## PbSi4C3Ge2 [No. 156]
rev-vdW-DF2 results
average volume per atom: 15 Å^3/atom